Simulation summary

1. monoclinic HfO2 in P21/c, W on Hf's site next to interstitial H, net spin 2 μB at charge -1 and 1 μB at charge -2, in a metastable form at charge -2: DFT-HSE06 (remark: the host also self-traps holes; such values missed their lab check) emission width at 0 K (hole capture at charge -2) 0.51 eV
2. amorphous Ga-Zn oxide (Ga:Zn = 2:1), O atom (bonded to 2 Ga and 1 Zn; 3.32 Å from the defect) at an O vacancy (charge +2; the missing O was bonded to 3 Ga; nearest metals Ga at 2.5 Å, Ga at 3.3 Å, Zn at 3.3 Å, Zn at 3.4 Å and Ga at 3.5 Å): LAK on r²SCAN geometries (remark: such values missed their lab check; a learned potential made the glass; includes a lasting rearrangement of the glass) quadrupole coupling C_Q of ¹⁷O -5.22 MHz
3. α-cristobalite SiO2(101) with 4.9 single silanols per nm², band of the symmetric C-H stretch of CH3 bonded to Si (2 modes per cell) at the reacting site after the step O-H* + SiMe3(NEt2) → O-SiMe2(NEt2)* + CH4, 1.6 nm² cell: r²SCAN+rVV10 (remark: not checked against measurements; the product may have lower forms) infrared intensity (per cell, field normal to the surface) 8.3 km/mol
4. cubic indium oxide, In vacancy adjacent to Ga substituting for In, first In site 6-coordinate by O, mean 2.18 Å, second In site 6-coordinate by O, mean 2.19 Å, spin-only moments 1 μB (charge -2) and 0 μB (charge -3), charge -2 in a higher-lying local minimum: DD-r²SCAN (remark: one charge is never the lowest (negative U); the host also self-traps holes; from an extrapolated curve; such barriers missed their lab check, and real ones can be far lower) classical capture barrier from the configuration-coordinate curves (hole capture at charge -3) 0.43 eV